Computed values

Q: What does r2SCAN meta-GGA give for IrSn (P2_1/c)?
A: The density is 14.52 g/cm^3, the average nearest-neighbor distance is 2.677 Å, the a-axis lattice constant is 5.092 Å, the cell length b is 5.041 Å, the lattice constant c is 6.219 Å and the angle β between the conventional lattice vectors a and c is 117.0 deg.

Task: estimate the HSE06 hybrid DFT result for K2H4CoSe2O10 (P-1) (at the lattice parameters of K2H4CoS2O10).
Answer: net magnetization 0.16 μB/atom

Q: What does PET-OMat-S (machine-learned potential) give for BaLa2MgS5 (I4/mcm)?
A: The lowest ω_opt(Γ) (< 0 if imaginary) is 48.45 cm-1.

Task: estimate the HSE06 hybrid DFT result for MgSn2Se3 (C2/m) (C2/m-ordered).
Answer: energy difference ΔE with respect to the Immm ordered configuration -0.973 meV/atom

Task: estimate the r2SCAN meta-GGA result for Ga3AlNP3 (Amm2).
Answer: Debye temperature from elastic wave velocities 504.4 K

Task: estimate the PBEsol+DMFT result for TiPt3Zn2 (P4/mmm).
Answer: largest screened d-shell local moment in the paramagnetic phase 0.287 μB, largest instantaneous d-shell magnetic moment 1.617 μB and mass enhancement m*/m 1.179

Q: What does PET-OMat-S (machine-learned potential) give for InGaSe2 (Imma)?
A: The atomic volume is 24.1 Å^3/atom.

Task: estimate the DFT-LDA result for a 2D sheet of PbFBr (at the lattice parameters of PbFI).
Answer: electron band mass 0.49 m₀

Q: What does vdW-DF3-opt1 give for TiNbSb (P4/nmm) (remark: doubtful: it includes the strain energy of another functional's geometry)?
A: The ΔE (vs. I4mm phase) is 13.23 meV/atom.

Q: What does DFT (PBEsol) give for Ba2MgN6Si6O6 (R-3)?
A: The hole effective mass (harmonic mean over directions) is 2.980 m₀.

Task: estimate the PET-OMat-S (machine-learned potential) result for Mn5PtNi2 (I4/mmm).
Answer: elastic modulus C44 110.4 GPa, Poisson's ratio (Hill) 0.287, polycrystalline longitudinal elastic wave velocity vl 5.302 km s⁻¹, transverse elastic wave velocity in the polycrystal 2.899 km s⁻¹ and Debye temperature from elastic wave velocities 416.0 K

Task: estimate the r2SCAN meta-GGA result for La2Fe2CSi2 (C2/m).
Answer: density of states within about 0.2 eV of the Fermi energy 0.433 states/eV per atom

Q: What does LDA+U give for BaSr2Ti3O9 (P4/mmm) ((100) biaxial strain, ε∥ = +3%, ε⊥ = 0)?
A: The theoretical band gap is 1.97 eV.

Task: estimate the HSE12s result for Zr6C (P-31m).
Answer: theoretical band gap 0.00 eV

Q: What does PBEsol+D3 give for BaBiF6 (R-3m) (under 4 GPa)?
A: The theoretical band gap is 0.00 eV.

Q: What does DFT (PBEsol) give for PtCo3Ni (R3m) (uniaxial [010] strain of -0.75%)?
A: The lattice constant c is 30.57 Å, the density is 12.31 g/cm^3, the average nearest-neighbor distance is 2.454 Å, the shortest bond length from Ni to its first coordination sphere is 2.433 Å, the first-shell Ni bond distance (max.) is 2.651 Å and the average lateral strain is 0.207 %.

Task: estimate the DFT (PBEsol) result for Mn3Fe2Ni2 (Imm2) (under 5 GPa) (remark: doubtful).
Answer: atomic volume 10.3 Å^3/atom

Q: What does r2SCAN meta-GGA give for CoPdInSb (Pmn2_1) (remark: doubtful: it includes the strain energy of another functional's geometry)?
A: The formation energy from the elements is -0.16 eV atom⁻¹.

Task: estimate the DFT (PBEsol) result for Li14P2N6O3 (P-3) (biaxially strained by +2.4% in the (0001) plane).
Answer: theoretical band gap 3.55 eV

Q: What does PET-OMat-S (machine-learned potential) give for Ga4As3N (Pm-3m)?
A: The polycrystalline longitudinal elastic wave velocity vl is 4.463 km s⁻¹, the transverse elastic wave velocity in the polycrystal is 2.308 km s⁻¹ and the Debye temperature from elastic wave velocities is 296.3 K.

Q: What does AM05 give for ZnAuAg3 (P1) (remark: doubtful: it includes the strain energy of another functional's geometry)?
A: The formation energy from the elements is -0.07 eV atom⁻¹.

Task: estimate the DFT (PBEsol) result for Ge4RuP4 (P1).
Answer: formation energy from the elements -0.27 eV atom⁻¹

Task: estimate the DFT (PBEsol) result for MgYAg2 (P6_3/mmc) (at the lattice parameters of MgYCu2).
Answer: density of states within about 0.2 eV of the Fermi energy 0.660 states/eV per atom

Q: What does DFT-LDA give for C13H11Br2N2Sb (Cm) (biaxially strained by -1% in the (001) plane)?
A: The theoretical direct gap Eg,dir is 1.967 eV.

Q: What does DFT (PBEsol) give for Bi2SbS4 (Imma)?
A: The atomic volume is 25.8 Å^3/atom.

Q: What does HSE06 hybrid DFT give for Pt7Cu (Fm-3m) (+2% uniaxial strain along [111], other dimensions held)?
A: The density of states within about 0.2 eV of the Fermi energy is 0.677 states/eV per atom.

Task: estimate the r2SCAN meta-GGA result for In4AlPBi4 (Imm2).
Answer: density of states within about 0.2 eV of the Fermi energy 0.050 states/eV per atom

Q: What does r2SCAN meta-GGA give for Pb7Si2C3 (Cm)?
A: The density is 8.197 g/cm^3, the average nearest-neighbor distance is 2.404 Å, the a-axis lattice constant is 12.83 Å, the cell length b is 3.744 Å, the lattice constant c is 13.65 Å and the angle β between the conventional lattice vectors a and c is 107.6 deg.

Q: What does DFT (PBEsol) give for Rb4Mg2SnSi (Amm2) (at the lattice parameters of Cs4Mg2SnSi)?
A: The bulk modulus B is 9 GPa.

Task: estimate the r2SCAN meta-GGA result for chalcopyrite magnesium silicon arsenide (biaxially strained by -3% in the (100) plane).
Answer: median optical transition energy E_med 4.614 eV, total energy per atom referenced to zero strain 13.88 meV/atom and direction-averaged in-plane stress σip (positive for tension) -3.257 GPa

Task: estimate the PBEsol+DMFT result for AuCoCl3 (Cmc2_1) (at the lattice parameters of AgCoCl3).
Answer: largest screened d-shell local moment in the paramagnetic phase 2.873 μB and largest instantaneous d-shell magnetic moment 2.898 μB

Task: estimate the PET-OMat-S+D3(BJ) (machine-learned potential) result for Hg3ZnS2Se2 (Cmm2).
Answer: formation energy from the elements -0.31 eV atom⁻¹